ordered GeSe0.875S0.125(001) surface in P-1, terminated by 4 Ge over 4 Se, from the bulk band edges by r2SCAN+rVV10 → ionization potential 4.88 eV
Mg5CoO6(10-1) surface in C2/m, terminated by Mg5CoO6 over Mg5CoO6, from the bulk band edges by r2SCAN+U → ionization potential 4.70 eV
Zn2O(SO4) in C2/m, (100) slab, terminated by 2 O over Zn, from the bulk band edges by hybrid DFT (HSE06) → ionization potential 8.36 eV
Si2BAs(101) surface in I-42d, terminated by Si over As, from the bulk band edges by hybrid DFT (HSE06) → ionization potential 4.93 eV
E-type Gd2Si2O7(100) surface in Pnma, terminated by Si over 2 O, from the bulk band edges by hybrid DFT (HSE06) → ionization potential 7.64 eV
Sb2AsS2 in C2/m, (100) surface, ending in Sb over S and AsS, from the bulk band edges by r2SCAN+rVV10 → ionization potential 4.13 eV
Bi2Ti4O11 in C2/c, (20-1) surface, ending in O (out of BiTiO2) over BiTiO (out of BiTiO2) and O, from the bulk band edges by hybrid DFT (HSE06) → ionization potential 6.87 eV
Ca4GaNbO8 in P21/c, (10-1) surface, ending in Ca over O, from the bulk band edges by DFT (r2SCAN) → ionization potential 5.11 eV
Ca3WO6 in R-3, (11-20) surface, ending in half a plane of O over 2 Ca, 2 O and Ca, from the bulk band edges by hybrid DFT (HSE06) → ionization potential 5.84 eV
SrGeF6(01-12) surface in R-3, terminated by F over 2 F, from the bulk band edges by hybrid DFT (HSE06) → ionization potential 11.00 eV
MgCdSe2 in R3m, (11-20) surface, ending in MgCdSe2 over MgCdSe2, from the bulk band edges by r2SCAN+rVV10 → ionization potential 6.13 eV
ordered In0.2Al0.8Sb(010) surface in Imm2, terminated by AlSb over AlSb, AlSb and AlSb, from the bulk band edges by r2SCAN+rVV10 → ionization potential 4.93 eV
Cd2SiO4(111) surface in Fddd, terminated by Cd over O, from the bulk band edges by DFT (r2SCAN) → ionization potential 5.63 eV
cristobalite-type BAsO4(100) surface, terminated by O over O, from the bulk band edges by hybrid DFT (HSE06) → ionization potential 11.29 eV
SrNi2(PO4)2·2H2O in C2/m, (20-1) surface, ending in half a plane of SrNi2 over 2 O, from the bulk band edges by r2SCAN+U → ionization potential 5.80 eV
MgZn2F6(001) surface in P4_2/mnm, terminated by ZnF2 over MgF2, from the bulk band edges by DFT (r2SCAN) → ionization potential 7.71 eV
In2AlAs3(100) surface in I-4m2, terminated by In2AlAs3 over In2AlAs3, from the bulk band edges by hybrid DFT (HSE06) → ionization potential 5.35 eV
Zn3InAlO6(11-20) surface in R3m, terminated by Zn3InAlO6 over Zn3InAlO6, from the bulk band edges by DFT (r2SCAN) → ionization potential 6.04 eV
monticellite (CaMgSiO4) in Pnma, (100) surface, ending in Ca over 2 O, from the bulk band edges by hybrid DFT (HSE06) → ionization potential 4.92 eV
MgIn2F4(010) surface in C2/c, terminated by 2 F over 2 In, from the bulk band edges by DFT (r2SCAN) → ionization potential 4.14 eV
double perovskite Cs2LiLuCl6(110) surface, terminated by a half-occupied layer of Cl over Cs2LiLuCl2, from the bulk band edges by hybrid DFT (HSE06) → ionization potential 8.51 eV
Sr2GeSe2S2 in Ama2, (110) surface, ending in Se over S, from the bulk band edges by r2SCAN+rVV10 → ionization potential 6.46 eV
In2VTe4(0001) surface in P-3m1, terminated by Te over In, from the bulk band edges by hybrid DFT (HSE06) → ionization potential 5.01 eV
Sr2ZnO3(100) surface in Pnma, terminated by O over Sr, from the bulk band edges by hybrid DFT (HSE06) → ionization potential 5.64 eV